Simulation summary

Al2AuPt3Y2 (P3m1, No. 156) by r²SCAN+rVV10 -> heat of formation -1.15 eV/atom